PBEsol predicts that YAu3(0 0 1) (Pmmn) (5.1 Å thick film) has a surface formation energy of 0.98 J m-2.
PBEsol predicts that the (11-20) surface of ZrFeSb (P63mc) (8.6 Å film) (remark: doubtful) has a surface formation energy of 1.72 J m-2.
r2SCAN+SOC predicts that YIrSi(0 1 0) (Pnma) (6.3 Å thick film) (remark: doubtful: it includes the strain energy of another functional's geometry) has a surface formation energy of 1.89 J m-2.
r²SCAN predicts that InGa4PAs4(0 1 0) (Imm2) (6.0 Å thick film) has a surface formation energy of 0.75 J m-2.
MACE-MPA-0 (machine-learned potential) predicts that ordered YGa1.5Al1.5(0001) (R-3m) (9.3 Å thick film) has a surface formation energy of 0.90 J m-2.
mBEEF gives YNiIn2(0 0 1) (Cmcm) (7.3 Å thick film) (remark: doubtful: it includes the strain energy of another functional's geometry) a surface formation energy of 1.33 J m-2.
PET-OMat-S (machine-learned potential) predicts that IrIn2(1 1 0) (Fm-3m) (4.5 Å thick film) has a surface formation energy of 0.91 J m-2.
optB86b-vdW predicts that Cr8Ru(1 1 0) (I4/mmm) (18.1 Å thick film) (remark: doubtful: it includes the strain energy of another functional's geometry) has a surface formation energy of 3.75 J m-2.